| compound | space group | theory | volume per atom [Å³ per atom] |
|---|---|---|---|
| tetragonal LiYBi2 | P4/nmm | r2SCAN | 26.4 |